formula; space group; theory; remark; formation enthalpy [eV/atom]
SeTe3WZr; P3m1; rev-vdW-DF2; -; -0.51
Mn4SeTe3; R-3m; MACE-MPA-0 (machine-learned potential); -; -0.15
MoS4Te4W3; Pm; PBE+D3(BJ); -; -0.39
AgCuO4; Amm2; PBE; -; 0.21
O5RbTa2; Cmmm; r2SCAN; -; -2.85
Sc3SnC; Pm-3m; PBE; -; -0.85
HgGa2As2; Cmmm; PBEsol; doubtful: it includes the strain energy of another functional's geometry; 0.07
BiP6; C2/m; WC; -; 0.14
MoAg; Cmmm; PBEsol; -; 0.47
S4Sn3Zn; R-3m; PBE; -; -0.38
Al2NbRu4Ti; Pmm2; PBEsol; -; -0.39
C2NbSi; P-4m2; r2SCAN; -; 0.15